Computed values

| Crystal | Space group | System | Functional | Result |
|---|---|---|---|---|
| CaScAu2Ga2 | P-3m1 | at 2 GPa | vdW-DF3-opt1 | density of states N(E) averaged over approximately EF ± 0.2 eV 0.404 states/eV per atom |
| LaSn2 | #164 | lattice parameters set to SrSn2 values | r2SCAN | density of states N(E) averaged over approximately EF ± 0.2 eV 1.077 states/eV per atom; mean magnitude of the group velocity on the Fermi surface 4.251 10⁵ m/s; intraband plasma frequency ωp (isotropic average) 4.585 eV; in-plane Drude plasma frequency 4.620 eV; c-axis Drude plasma frequency 4.513 eV; ρ × λ (directional average) 12.30 10⁻¹⁶ Ω m² |